## dissociation of adsorbed CH3C(C)C(CH2)(CH3)O into adsorbed CH3C(C)C(CH)(CH3)O and H on Ru(0001)
r2SCAN+rVV10//rev-vdW-DF2 results
remark: not checked against measurements
ΔEr (each adsorbed species calculated separately): -0.07 eV